Simulation summary

| Crystal | Space group | Case | experiment | Theory | Remark | Result |
|---|---|---|---|---|---|---|
| FeB-type HfSi | - | - | - | r²SCAN | - | lowest plasma frequency of any direction 2.85 eV; highest plasma frequency of any direction 3.06 eV; plasma frequency along a 2.91 eV; plasma frequency along b 3.06 eV; plasma frequency along c 2.85 eV; root-mean-square Fermi velocity 5.49 10⁵ m/s |
| 2H delafossite CuAlO2 | - | temperature: 300, grain: 20 | CuAlO2 (delafossite, R-3m): thermal conductivity = 3.5 W/(m K) (298 K, bulk material) | r2SCAN+U | - | lattice thermal conductivity along c at 300 K by the Boltzmann equation in r2SCAN+U 81.46 W/(m K) |
| HfNb3O6 | R-3 | temperature: 300, grain: 50, mass of: Hf, mass: 48.0 | - | Boltzmann equation in r2SCAN, with Hf's mass set to 48 | - | mean lattice thermal conductivity in grains of 50 nm at 300 K by the Boltzmann equation in r2SCAN, with one element's mass changed 4.70 W/(m K) |
| Sn4O7F (103) | Imm2 | - | - | r²SCAN | - | surface energy 0.77 J/m2 |
| Ru2ZrSi | Fm-3m | temperature: 900, bands: hse06, carriers: holes, doping: 19 | - | phonons at Γ and the response to a field (r2SCAN) | - | static permittivity, as AMSET was given it 57.1; polar phonon's effective energy 39 meV |
| MnAg2 | Immm | - | - | r2SCAN, from the Fermi surface | - | mean plasma frequency 7.15 eV |
| Cs3AgZnGaSb3 | Pmn21 | - | - | HSE06+D3 | - | net moment 0.00 μB/atom |
| CsMo2O6 | R3m | - | - | r2SCAN+rVV10 | - | calculated least direct gap 0.19 eV |
| VNiPt2 (011) | Pmmn | spin polarisation off | - | r²SCAN | - | surface energy 2.35 J/m2 |
| BaPdO3 (11-20) | P63cm | - | - | r²SCAN | - | ionization energy 3.99 eV |
| Sr3Sn4S5 | R-3m | wavelength: 980, thickness: 1500, diameter: 20, bias: 2, gap: HSE06, bands: hse06 | - | AMSET (on HSE06's bands) | - | mobility of electrons in the photodiode 735.6 cm²/(V s); mobility of holes in the photodiode 382.6 cm²/(V s) |
| La2GaAlO6 | R-3 | (01-18) surface | - | r²SCAN | - | surface energy 1.44 J/m2 |
| LiFeF4 | P21/c | - | - | r2SCAN+U | without LO-TO splitting | top optical phonon 582 cm-1 |
| YTc2 | P41212 | - | - | r²SCAN | - | net moment 0.00 μB/atom |
| GeSiAs2 | R3m | - | - | r2SCAN+rVV10 | - | shear modulus 28 GPa; Young's modulus 67 GPa |
| alpha-Y2Si2O7 | - | - | - | r²SCAN | - | free path beyond which half of the heat is carried at 300 K by the Boltzmann equation in r2SCAN 8.5 nm; share of the heat-carrying phonons' scattering that is by four-phonon collisions at 300 K by the Boltzmann equation in r2SCAN 9.0 %; lattice thermal conductivity in its best direction at 300 K by the Boltzmann equation in r2SCAN 2.40 W/(m K) |
| Bi5Pd2Ge3Sb5O30 | P312 | - | - | r2SCAN+rVV10 with the gap of HSE06, with independent particles | - | film's extinction coefficient k at 193 nm 1.19; film's refractive index n at 193 nm 2.24 |
| BaNdNbVO6 | P-421m | - | - | r²SCAN | - | energy of formation -3.10 eV/atom |
| Li18BeCl20 | P-42m | - | - | r²SCAN | - | energy of formation -2.03 eV/atom |
| ScAlF6 | R-3 | - | - | r²SCAN | - | bulk modulus 23 GPa |
| SrVO3 | C2221 | - | - | r²SCAN | - | largest atomic moment 0.80 μB; magnetisation 0.19 T; size of the spin polarisation at Fermi level 98 %; lead of parallel spins over the best other order 32 meV per magnetic atom |
| Sn4SbPTe4 | C2/m | - | - | HSE | - | calculated band gap 0.00 eV |
| Re6RuOs | P-6m2 | wavelength: 633, thickness: 10 | - | r²SCAN | - | least plasma energy over polarisations 5.88 eV; ratio of the second-greatest to the greatest of the three principal plasma energies 0.76; reflectance at 633 nm 53 %; plasmonic quality −ε1/ε2 at 633 nm 0.00; lightness L* 78; redness a* 1 |
| CoRu3Sb9Te3 | R-3 | - | - | r²SCAN | - | net moment 0.00 μB/atom |